At the DFT-HSE06 level, Al2CoY (Cmcm) (r2SCAN-relaxed structure, a < c < b) shows a G/A (ballistic) across (001) of 0.554 ×10¹⁵ S/m², a G/A (ballistic) across (100) of 0.622 ×10¹⁵ S/m², a G/A (ballistic) across (010) of 0.420 ×10¹⁵ S/m², a G/A (ballistic) across (110) of 0.612 ×10¹⁵ S/m², a G/A (ballistic) across (101) of 0.614 ×10¹⁵ S/m² and a G/A (ballistic) across (011) of 0.544 ×10¹⁵ S/m².

According to DFT-HSE06, hexagonal RuZrP (r2SCAN-relaxed structure) has a G/A (ballistic) across (0001) of 0.542 ×10¹⁵ S/m², a G/A (ballistic) across (10-10) of 0.296 ×10¹⁵ S/m², a G/A (ballistic) across (11-20) of 0.293 ×10¹⁵ S/m² and a G/A (ballistic) across (10-11) of 0.492 ×10¹⁵ S/m².

At the LAK level, Rh2LiSi2 (P4/mbm) (r2SCAN-relaxed structure) shows a G/A (ballistic) across (001) of 0.433 ×10¹⁵ S/m², a G/A (ballistic) across (100) of 0.386 ×10¹⁵ S/m², a G/A (ballistic) across (110) of 0.383 ×10¹⁵ S/m², a G/A (ballistic) across (101) of 0.420 ×10¹⁵ S/m² and a G/A (ballistic) across (111) of 0.409 ×10¹⁵ S/m².

At the DFT-HSE06 level, AlTi3C2 MAX phase (r2SCAN-relaxed structure) shows a G/A (ballistic) across (0001) of 0.173 ×10¹⁵ S/m², a G/A (ballistic) across (10-10) of 0.452 ×10¹⁵ S/m², a G/A (ballistic) across (11-20) of 0.438 ×10¹⁵ S/m² and a G/A (ballistic) across (10-11) of 0.448 ×10¹⁵ S/m².

At the TASK level, Ir3V (Pm-3m) (remark: not checked against measurements) shows a G/A (ballistic) across (001) of 0.717 ×10¹⁵ S/m², a G/A (ballistic) across (110) of 0.691 ×10¹⁵ S/m², a G/A (ballistic) across (111) of 0.707 ×10¹⁵ S/m² and an orientation-averaged ballistic conductance per unit area of 0.702 ×10¹⁵ S/m².

According to DFT-HSE06, LaPdP (P63/mmc) (r2SCAN structure) has a G/A (ballistic) across (0001) of 0.0475 ×10¹⁵ S/m², a G/A (ballistic) across (10-10) of 0.100 ×10¹⁵ S/m², a G/A (ballistic) across (11-20) of 0.0993 ×10¹⁵ S/m² and a G/A (ballistic) across (10-11) of 0.0938 ×10¹⁵ S/m².

At the r²SCAN+SOC level, OsW2B2 (Pnnm) (structure optimized with r2SCAN, axes chosen so that b > a > c) shows a G/A (ballistic) across (111) of 0.537 ×10¹⁵ S/m².

According to r²SCAN+SOC, AgAuZn2 (Fm-3m) (r2SCAN structure) has a G/A (ballistic) across (001) of 0.861 ×10¹⁵ S/m², a G/A (ballistic) across (110) of 0.848 ×10¹⁵ S/m² and a G/A (ballistic) across (111) of 0.878 ×10¹⁵ S/m².